[DFT (LDA)] HfTe2 (hafnium ditelluride) in P-3m1: volume per atom = 27 Å^3/atom